## surface reaction SiHCl3_ad → SiCl3_ad + H_ad on Si-terminated MoSi2(112) (tetragonal phase) in the presence of 16.9 coadsorbed F per nm², 1.24 nm² cell
rev-vdW-DF2 results
remark: this method missed its lab check on clean surfaces' barriers; the surface itself rearranges; the layer rearranges into a higher form than its reference, and a lower one may exist; may include a further rebuilding of the surface; further bonds break past the saddle
activation barrier from the adsorbed reactant: 3.42 eV
reverse activation barrier from the separately adsorbed products: 2.26 eV
energy of the transition state relative to the gas-phase reactant: 3.05 eV
energy of the transition state less that on the clean surface, both relative to the gas: 2.95 eV

## breakdown of Al(C2H5)Cl already adsorbed on Al/Ir-terminated IrAl(110) into AlCl* and C2H5*
optB88-vdW//rev-vdW-DF2 results
remark: the same calculation in rev-vdW-DF2 missed its lab check
activation barrier from the adsorbed reactant: 0.67 eV

## breakdown of COH already adsorbed on Si-terminated Mo3Si(110) into OH* and adsorbed C
optB88-vdW//rev-vdW-DF2 results
remark: the same calculation in rev-vdW-DF2 missed its lab check
activation barrier from the adsorbed reactant: 0.77 eV

## reaction Ru(dmpd)2* → Ru(CH3C(CH2)CHC(CH2)CH2)(dmpd)* + H* on Ru(10-15), dmpd: 2,4-dimethylpentadienyl
optB88-vdW//rev-vdW-DF2 results
remark: the same calculation in rev-vdW-DF2 missed its lab check
activation barrier from the adsorbed reactant: 0.71 eV
energy of the transition state relative to the gas-phase reactant: -3.72 eV